Calculated properties

Within vdW-DF-cx, a neutral C vacancy defect (v_C) in Hf3CN2 (No. 164) (24-atom cell) is found to have a density of electronic states g(E) within roughly 0.4 eV on either side of the Fermi level of 0.274 states/eV per atom.

A freestanding sheet of BiSbSTe2 was studied in PBEsol (remark: doubtful), where its ionization potential (IP) equals 5.16 eV.

Ni2PdAu (No. 25) was studied in MACE-MPA-0 (machine-learned potential), where its average volume per atom equals 14.1 Å³/atom.

Within PBE, the IrPtAl2(1 1 0) surface (No. 123) (4.1 Å film) is found to have a surface energy per unit area of 1.92 J/m^2.

Within PBEsol, Al2GaBAs4 (No. 111) is found to have a density of 4.437 g/cm^3, an avg. NN distance rNN of 2.259 Å, a length of lattice vector a of 5.443 Å, a length of lattice vector c of 5.485 Å, an average distance from Al to its 4 nearest neighbors of 2.442 Å and an average distance from B to its 4 nearest neighbors of 2.149 Å.

The (11-20) surface of MgCdTe2 (P3m1) (7.0 Å film) was studied in PBE, where its avg. NN distance rNN equals 2.781 Å, its geometric slab thickness excluding atomic radii equals 5.053 Å and its minimum interatomic distance equals 2.743 Å.

Within rSCAN, Ta2Ga3Ag3 (P-4m2) (remark: doubtful: it includes the strain energy of another functional's geometry) is found to have an enthalpy of formation of 0.29 eV per atom.

Within PBEsol, the CdHgZn2S4(0 1 0) surface (No. 8) (5.9 Å film) is found to have an avg. NN distance rNN of 2.324 Å, a geometric slab thickness excluding atomic radii of 4.451 Å and a minimum interatomic distance of 2.242 Å.